| Crystal | Symmetry | Theory | Result |
|---|---|---|---|
| yttrium magnesium boride (YMgB) | Cmcm, orthorhombic | DFT (r2SCAN) | elastic constant C$_{44}$ 52.5 GPa; elastic constant C$_{55}$ 49.1 GPa; elastic constant C$_{66}$ 61.5 GPa |
| C$_{10}$H$_{10}$ClNO$_{4}$ | P2$_{1}$/m, monoclinic | r2SCAN+rVV10 | elastic constant C$_{11}$ 19.0 GPa; elastic constant C$_{12}$ 14.0 GPa; elastic constant C$_{13}$ 9.3 GPa; elastic constant C$_{22}$ 45.7 GPa; elastic constant C$_{23}$ 12.5 GPa; elastic constant C$_{33}$ 21.5 GPa |
| intermetallic CaHfPd$_{2}$ | P4/mmm, tetragonal | DFT (r2SCAN) | elastic constant C$_{11}$ 150 GPa; elastic constant C$_{12}$ 72.4 GPa; elastic constant C$_{13}$ 54.7 GPa; elastic constant C$_{33}$ 131 GPa; elastic constant C$_{44}$ 28.0 GPa; elastic constant C$_{66}$ 43.9 GPa |
| chromium iron iridium nitride (Cr$_{2}$FeIrN) | Pmm2, orthorhombic | DFT (r2SCAN) | elastic constant C$_{44}$ 101 GPa; elastic constant C$_{55}$ 85.3 GPa; elastic constant C$_{66}$ 113 GPa |
| calcium tantalum nitride (Ca$_{4}$TaN$_{4}$) | P-1, triclinic | DFT (r2SCAN) | elastic constant C$_{44}$ 29.5 GPa; elastic constant C$_{55}$ 44.1 GPa; elastic constant C$_{66}$ 47.4 GPa; elastic constant C$_{14}$ -5.7 GPa; elastic constant C$_{15}$ 6.4 GPa; elastic constant C$_{16}$ -10.6 GPa |
| C$_{32}$H$_{32}$N$_{2}$O$_{2}$ | P-1, triclinic | r2SCAN+rVV10 | elastic constant C$_{11}$ 13.2 GPa; elastic constant C$_{12}$ 14.2 GPa; elastic constant C$_{13}$ 8.6 GPa; elastic constant C$_{22}$ 52.6 GPa; elastic constant C$_{23}$ 15.5 GPa; elastic constant C$_{33}$ 20.3 GPa |
| Ca2CoPtO6 | P-1 | r2SCAN+U | elastic constant C$_{11}$ 233 GPa; elastic constant C$_{12}$ 132 GPa; elastic constant C$_{13}$ 144 GPa; elastic constant C$_{22}$ 214 GPa; elastic constant C$_{23}$ 132 GPa; elastic constant C$_{33}$ 263 GPa |
| intermetallic Ca$_{3}$Ni$_{8}$Pd | R-3m, rhombohedral | DFT (r2SCAN) | elastic constant C$_{11}$ 182 GPa; elastic constant C$_{12}$ 86.9 GPa; elastic constant C$_{13}$ 75.3 GPa; elastic constant C$_{33}$ 193 GPa; elastic constant C$_{44}$ 54.6 GPa; elastic constant C$_{14}$ 11.2 GPa |
| Ba4BiS2 | Cmcm | r2SCAN+rVV10 | elastic constant C$_{11}$ 64.3 GPa; elastic constant C$_{12}$ 24.5 GPa; elastic constant C$_{13}$ 19.9 GPa; elastic constant C$_{22}$ 45.1 GPa; elastic constant C$_{23}$ 23.2 GPa; elastic constant C$_{33}$ 51.5 GPa |
| intermetallic Ta$_{5}$Ni | C2/m, monoclinic | DFT (r2SCAN) | elastic constant C$_{46}$ 3.0 GPa |
| intermetallic ScMgNiZn | F-43m, cubic | DFT (r2SCAN) | elastic constant C$_{11}$ 127 GPa; elastic constant C$_{12}$ 71.0 GPa; elastic constant C$_{44}$ 62.4 GPa |
| intermetallic ScCo$_{6}$Zn$_{6}$ | Immm, orthorhombic | DFT (r2SCAN) | elastic constant C$_{11}$ 253 GPa; elastic constant C$_{12}$ 99.2 GPa; elastic constant C$_{13}$ 55.4 GPa; elastic constant C$_{22}$ 269 GPa; elastic constant C$_{23}$ 47.5 GPa; elastic constant C$_{33}$ 275 GPa |